Simulation summary

Compound; Space group; Case; Functional; Remark; Highest Γ-point phonon frequency [cm^-1]
PtPd2Ni3Si3; Amm2; -; MACE-MPA-0 (machine-learned potential); without LO-TO splitting; 361
CoPtNi; I4mm; -; EAM (force field); without LO-TO splitting; 273
Ta2NbAl6; C222; -; MACE-MPA-0 (machine-learned potential); without LO-TO splitting; 337
inverse perovskite Ca3SnO; -; +1.5% isotropic strain within the (001) plane; r2SCAN; without LO-TO splitting; 318
TiSi2O6; C222; -; MACE-MPA-0 (machine-learned potential); without LO-TO splitting; 1098
AuCu3Sn4; P2/m; -; SevenNet-l3i5 (machine-learned potential); without LO-TO splitting; 191
PbSi7C8; P3m1; at 20 GPa; r2SCAN; without LO-TO splitting; 1047
GaAl6P7; R3m; -; MACE-MPA-0+D3(BJ) (machine-learned potential); without LO-TO splitting; 462
Sr2ZrSnO6; Amm2; -; MACE-MPA-0 (machine-learned potential); without LO-TO splitting; 735
CoCuAl; Pm; -; EAM (force field); without LO-TO splitting; 371
MgCdZn2O4; Amm2; -; PBE; without LO-TO splitting; 554
ZrV5CN5; P3m1; -; PET-MAD-S 1.6 (machine-learned potential); without LO-TO splitting; 759